SrRhF5 [P21/c] / r2SCAN shifted to the HSE06 gap / refractive index at 589 nm (at 22° from c): 1.66 / refractive index at 589 nm (along b): 1.69 / refractive index at 589 nm (at 28° from a): 1.73
orthorhombic LaBiF6 [No. 38] / r2SCAN / hole mass (along a): 1.2 m_e / hole mass (along b): 4.2 m_e / hole mass (along c): 5.2 m_e
hexagonal EuIn2P2 [No. 194] / r2SCAN+rVV10 / electrons per atom (filled shells, P 3p): 3.8 / band centre from the Fermi level (filled shells, P 3p): -3.79 eV
orthorhombic Sr2Au3Ge5 [No. 72] / r2SCAN / formation energy: -0.5 eV per atom
tetragonal ordered Mg0.8Zn0.2 [No. 87] / r2SCAN / permittivity at 633 nm (ε1): -35 / permittivity at 633 nm (ε2): 11
inverse Heusler Fe2RuGe / r2SCAN / unscreened plasma energy of free electrons: 4.92 eV / lowest plasmon: 9.00 eV / plasmonic quality −ε1/ε2 at 633 nm: 0.12 / sunlight absorbed by an opaque piece: 43 % / daylight through a 10 nm film: 18 % / mean interband ε2 from 800 to 2500 nm: 21
cubic NpRh3 [No. 221] / r2SCAN / interband ε2 (3 eV): 16 / interband ε2 (5 eV): 14
tetragonal TiNi15Al4 [No. 123] / r2SCAN / nearest neighbours (Ni–Al): 2.48 Å / nearest neighbours (Ni–Ni): 2.49 Å / nearest neighbours (Ti–Ni): 2.50 Å
Ca5Ga2Ge5 [C2/m] / r2SCAN / electrons per atom (filled shells, Ge 4p): 3.4 / band centre from the Fermi level (filled shells, Ge 4p): -2.09 eV
YPt2Ge3 [C2/m] / r2SCAN / formation energy: -0.7 eV per atom
hexagonal SrAlSi [No. 187] / r2SCAN / shear modulus: 42.6 GPa / Young's modulus: 102 GPa / Poisson ratio: 0.20 / density: 3.17 g/cm³ / hydrostatic bulk modulus: 52.6 GPa / universal anisotropy index: 0.31
tetragonal Sr2Rh3As4 [No. 99] / r2SCAN / formation energy: -0.9 eV per atom
tetragonal CeCoIn5 [No. 123] / r2SCAN / elastic constant (C11): 120 GPa / elastic constant (C12): 27.0 GPa / elastic constant (C13): 42.7 GPa / elastic constant (C33): 127 GPa / elastic constant (C44): 37.9 GPa / elastic constant (C66): 43.6 GPa
Ra2CdNpO6 [Fm-3m] / r2SCAN+U / nearest neighbours (Np–O): 2.06 Å / nearest neighbours (Cd–O): 2.28 Å / nearest neighbours (Ra–O): 3.08 Å
tetragonal Sr2IrPt3As4 [No. 115] / r2SCAN / formation energy: -0.8 eV per atom
La2RhIr3Ga4 [P-4m2], 193Ir Mössbauer spectrum / r2SCAN / mean isomer shift against Ir metal: 0.76 mm/s